Computed values

## dissociative ionization of gas-phase ZrFCl3 by electron impact to give ZrCl3⁺ + F + 2e⁻
r²SCAN-D4//ωB97X-D3(BJ) results
remark: not checked against measurements
thermodynamic energy threshold E_thr at 0 K: 14.30 eV

## gas-phase DEA with rearrangement of the fragment anion (e⁻ + W(CO)(PH3) → W(PH3)⁻ + CO)
r²SCAN-D4//ωB97X-D3(BJ) results
remark: not checked against measurements
thermodynamic energy threshold E_thr at 0 K: 0.13 eV

## gas-phase dissociative ionization e⁻ + Ga(NEtMe)3 → Ga(NEtMe)2 + NEtMe⁺ (rearranged) + 2 e⁻
PBE0-D3(BJ)//ωB97X-D3(BJ) results
remark: not checked against measurements
thermodynamic energy threshold E_thr at 0 K: 8.24 eV

## gas-phase ion-pair formation e⁻ + SiCl2(NMe3) → SiCl2⁻ + NMe3⁺ + e⁻
B2GP-PLYP-D3(BJ)//ωB97X-D3(BJ) results
remark: not checked against measurements
thermodynamic energy threshold E_thr at 0 K: 7.75 eV

## dissociative attachment of a free electron to ZnFCl (gas phase, products ZnCl⁻ and F)
ωB97M-V//ωB97X-D3(BJ) results
remark: not checked against measurements
thermodynamic energy threshold E_thr at 0 K: 3.00 eV

## H⁻ production by DEA to gas-phase GeHI3 with GeI3 as the neutral fragment
CCSD(T)//ωB97X-D3(BJ) results
remark: not checked against measurements
thermodynamic energy threshold E_thr at 0 K: 2.29 eV

## Ga⁻ + Cl channel of DEA to gaseous GaCl
CCSD(T)//ωB97X-D3(BJ) results
remark: not checked against measurements; an atom's spin-orbit lowering may be too small
thermodynamic energy threshold E_thr at 0 K: 4.46 eV

## gas-phase dissociative ionization e⁻ + InMe(NEtMe) → In(NEtMe)⁺ + CH3 + 2 e⁻
ωB97M-V//ωB97X-D3(BJ) results
remark: not checked against measurements
thermodynamic energy threshold E_thr at 0 K: 7.63 eV

## gas-phase dissociative electron attachment e⁻ + acnac → CH3NCCHC(O)CH3 + CH3⁻, parent molecule: the neutral radical of the 4-methylamino-3-penten-2-onato ligand
ωB97M-V//ωB97X-D3(BJ) results
remark: not checked against measurements
thermodynamic energy threshold E_thr at 0 K: 1.56 eV

## gas-phase ion-pair formation e⁻ + InMe2(NH3) → InMe(NH3)⁺ + CH3⁻ + e⁻
CCSD(T)//ωB97X-D3(BJ) results
remark: not checked against measurements
thermodynamic energy threshold E_thr at 0 K: 7.82 eV

## gas-phase reaction e + CHBrI2 → CHBrI + I⁺ + 2e
r²SCAN-D4//ωB97X-D3(BJ) results
thermodynamic energy threshold E_thr at 0 K: 12.10 eV

## the gas-phase dissociative electron attachment e⁻ + GeMe3(OSiMe3) → GeMe2(OSiMe3) + CH3⁻
B2GP-PLYP-D3(BJ)//ωB97X-D3(BJ) results
remark: not checked against measurements
thermodynamic energy threshold E_thr at 0 K: 3.45 eV

## F⁻ production by DEA to gas-phase C2F5Cl with CF3CFCl as the neutral fragment, parent molecule: chloropentafluoroethane
ωB97M-V//ωB97X-D3(BJ) results
remark: not checked against measurements
thermodynamic energy threshold E_thr at 0 K: 1.65 eV

## gas-phase reaction e + SbF4 → SbF3 + F⁺ + 2e
CCSD(T)//ωB97X-D3(BJ) results
remark: not checked against measurements
thermodynamic energy threshold E_thr at 0 K: 19.02 eV

## gas-phase reaction e + ScCl2(SH) → ScCl(SH) + Cl⁺ + 2e
r²SCAN-D4//ωB97X-D3(BJ) results
remark: not checked against measurements
thermodynamic energy threshold E_thr at 0 K: 18.31 eV

## gas-phase ion-pair formation e⁻ + Sn(iPr)(NMe2)3 → Sn(NMe2)3⁻ + iPr⁺ + e⁻
PBE0-D3(BJ)//ωB97X-D3(BJ) results
remark: not checked against measurements
thermodynamic energy threshold E_thr at 0 K: 7.41 eV

## the gas-phase dissociative ionization e⁻ + CrO → Cr⁺ + O + 2 e⁻
ωB97M-V//ωB97X-D3(BJ) results
remark: not checked against measurements; unsure, as CCSD(T) disagrees
thermodynamic energy threshold E_thr at 0 K: 10.98 eV

## gas-phase reaction e + MnBr(CO)3 → Mn(CO)3 + Br⁺ + 2e
PBE0-D3(BJ)//ωB97X-D3(BJ) results
remark: not checked against measurements
thermodynamic energy threshold E_thr at 0 K: 15.12 eV

## gas-phase dissociative electron attachment e⁻ + SiH2(tBu) → SiH(tBu)⁻ + H
r²SCAN-D4//ωB97X-D3(BJ) results
remark: not checked against measurements
thermodynamic energy threshold E_thr at 0 K: 1.96 eV

## gas-phase dissociative ionization e⁻ + BMe2Cl → BMe2⁺ + Cl + 2 e⁻
r²SCAN-D4//ωB97X-D3(BJ) results
remark: not checked against measurements
thermodynamic energy threshold E_thr at 0 K: 11.33 eV

## ionizing electron–Mn(OH) collision yielding OH⁺ + Mn + 2e in the gas phase
ωB97M-V//ωB97X-D3(BJ) results
remark: not checked against measurements
thermodynamic energy threshold E_thr at 0 K: 16.08 eV

## gas-phase dissociative electron attachment e⁻ + Si(allyl)Me3 → SiMe3⁻ + allyl
CCSD(T)//ωB97X-D3(BJ) results
remark: not checked against measurements
thermodynamic energy threshold E_thr at 0 K: 2.39 eV

## the gas-phase dissociative electron attachment e⁻ + GeF(OH)3 → GeF(OH)2⁻ + OH
PBE0-D3(BJ)//ωB97X-D3(BJ) results
remark: not checked against measurements
thermodynamic energy threshold E_thr at 0 K: 1.51 eV

## dissociative attachment of a free electron to RuO3 (gas phase, products RuO2⁻ and O)
r²SCAN-D4//ωB97X-D3(BJ) results
remark: not checked against measurements
thermodynamic energy threshold E_thr at 0 K: 2.66 eV